Calculated properties

r²SCAN predicts that the (031) surface plane of orthorhombic Ca₇Zn₈PdO₁₆ in Pmn2₁, #31 (remark: may be polar) has a surface energy of 1.1 J/m².

r²SCAN predicts that the (21-31) surface plane of phenakite (Be₂SiO₄) has a surface energy of 1.4 J/m².

r²SCAN predicts that the (100) surface plane of cubic Zr₃MoN₄ in Pm-3m, #221 has a surface energy of 1.5 J/m².

r²SCAN predicts that the (11-3) surface plane of double perovskite Sr₂SmNbO₆ has a surface energy of 1.1 J/m².

r²SCAN gives the (11-1) surface plane of triclinic Hf₂Ta₄Rh₅Ir₂Sb₇ in P1, #1 (remark: may be polar) a surface energy of 1.8 J/m².

r²SCAN gives the (111) surface plane of tetragonal ScTiTaOs₄Al in P4/mmm, #123 a surface energy of 3.0 J/m².

GGA-PBEsol gives the (102) surface plane of tetragonal MgCu₂Si₂ in I4/mmm, #139 a surface energy of 1.2 J/m².

r²SCAN gives the (01-15) surface of MgZnSi2O6 in R3 (remark: may be polar) a surface energy of 1.5 J/m².

r2SCAN+rVV10 predicts that the (100) surface plane of monoclinic Pb₁₁In₆SnTe₁₂I₆ in Cm, #8 has a surface energy of 0.2 J/m².

r²SCAN predicts that the (0001) surface plane of trigonal Sc₄TlPbB₆ in P3m1, #156 has a surface energy of 0.4 J/m².

r²SCAN gives the (0001) surface plane of rhombohedral TiAl₃ in R-3m, #166 a surface energy of 1.1 J/m².

r2SCAN+rVV10 gives the (150) surface plane of orthorhombic Ba₃Bi₂O in Cmcm, #63 a surface energy of 0.5 J/m².

r²SCAN predicts that the (001) surface plane of orthorhombic Zr₃As₂ in Pnma, #62 has a surface energy of 1.6 J/m².

r²SCAN predicts that the (111) surface plane of cubic Ni₁₂Pd₄B in Im-3m, #229 has a surface energy of 1.9 J/m².

r2SCAN+rVV10 predicts that the (02-21) surface plane of rhombohedral FeZr₆Br₁₂ in R-3, #148 has a surface energy of 0.3 J/m².

r²SCAN gives the (0001) surface of Na2Nb4Mo2O17 in P321 a surface energy of 0.3 J/m².

r²SCAN gives the (111) surface plane of cubic Mg₃N₂ in Ia-3, #206 a surface energy of 1.2 J/m².

r²SCAN gives the (110) surface plane of cubic Ca₃Pt₄Ge₁₃ in Pm-3n, #223 a surface energy of 0.6 J/m².

r²SCAN predicts that the (001) surface of BaPdPt2 in C2/m has a surface energy of 0.8 J/m².

r²SCAN predicts that the (211) surface plane of tetragonal YAg₈Al₄ in I4/mmm, #139 has a surface energy of 1.2 J/m².

r²SCAN predicts that the (111) surface of LaMgCo4 in F-43m has a surface energy of 1.1 J/m².

r²SCAN gives the (010) surface of CsGaS2-mC16 in C2/c a surface energy of 0.1 J/m².

r²SCAN gives the (0001) surface of KGd2H2S2 in P63/mmc (another cut) a surface energy of 0.9 J/m².

r²SCAN predicts that the (010) surface plane of orthorhombic AcTa₃O₉ in Pnma, #62 has a surface energy of 1.3 J/m².